MgCO₃ in P321, #150, neutral vacancy on the Mg sublattice (V(Mg)) (site 1 of 2), pure-element reservoirs, 45-atom supercell | r2SCAN | ΔE_f 9.65 eV
Ti₆MnP₂ (titanium manganese phosphide) in P31m, #157, vanadium at the Ti position (12-fold site), 1 of 18 replaced | HSE06 (remark: doubtful: the cells may differ in a second way, such as a distortion that only some of them made, so their differences needn't come from the stated change) | DOS within ~0.4 eV of E_F 0.620 states/eV per atom
TaMo₃Ge₇Si in Pm, #6, Hf at the Mo position (Hf(Mo)) (next to 9 Ge), 1 of 6 replaced | HSEsol | DOS within ~0.4 eV of E_F 0.264 states/eV per atom
β-CuCNS in P6₃mc, #186, Bi at the S position (Bi(S)), 1 of 8 replaced | BLYP (remark: doubtful: it includes the strain energy of another functional's geometry) | energy of substitution 1.92 eV
Mn-Cu-In compound MnCu₂In in Fm3̄m, #225, (1 1 0)-oriented surface, d_slab = 6.5 Å | HSE06 | theoretical energy gap 0.00 eV
Ta3WRu2, (101) film, about 9 Å thick ({310} on the underlying cubic axes), with Co for the outermost Ru | PBEsol | workfunction 4.50 eV
TiVO₄ (titanium vanadium oxide) in P2₁/m, #11, (0 1 0)-oriented surface, d_slab = 3.7 Å | PBEsol+DMFT | long-time d-shell moment in the paramagnet (maximum over sites) 0.826 μB | highest instantaneous on-site magnetic moment of the d electrons 1.584 μB
ZnCo₂O₄ (zinc cobalt oxide) in I4₁/amd, #141, Ni at the Co position (Ni(Co)), 1 of 8 replaced | PBEsol | total spin magnetic moment of the cell 0.998 μB | largest single-site spin moment (m_max) 0.808 μB
Ga5Al3N6P2 in Cm, Sn substituting for P (next to 3 Al and 1 Ga), 1 in 4 | r2SCAN+D3(BJ)-ATM | DOS within ~0.4 eV of E_F 0.039 states/eV per atom
Lu₂S₃O in Cm, #8 | r2SCAN+D4 | harmonic average of the effective mass of holes over crystal directions 0.955 m0 | energy relative to the composition-weighted average of LuO₂ and LuS₂ in their C2/m forms 122.0 meV/atom
CoNi₃Si₄ (cobalt nickel silicide) in Pmc2₁, #26, (0 1 0)-oriented surface, d_slab = 11.3 Å | r2SCAN | workfunction 4.34 eV
In₃SbSe₂ in I4/mmm, #139, neutral native Se interstitial (Seᵢ), pure-element reservoirs, 30-atom supercell | r2SCAN+SOC (remark: doubtful: it includes the strain energy of another functional's geometry) | ΔE_f 1.54 eV